- monoclinic HfO2 (P21/c), C on O's site next to a vacancy of O, charge -1, spin 1/2, on the O site with 4 Hf at a mean 2.20 Å and the O site with 3 Hf at a mean 2.08 Å, about C1 symmetry, nucleus: Hf with 5 O at 2.06 to 2.30 Å and 1 C at 2.09 Å, 3.43 Å from the atom with the most spin: r2SCAN on HSE06 geometries (remark: hardly checked against measurements for such a metal; the orbital term is left out, and may be large; the isotropic part lacks core polarization) A_iso(¹⁷⁷Hf) 18.2 MHz, ¹⁷⁷Hf anisotropic hyperfine parameter b (A∥ = a + 2b) 5.24 MHz